Calculated properties

ordered Zn₀.₇₅Cd₀.₂₅O (Pm3̄m); rSCAN (remark: doubtful: it includes the strain energy of another functional's geometry); excess enthalpy over a mechanical mixture of Fm3̄m CdO and Fm3̄m ZnO: 106.9 meV atom⁻¹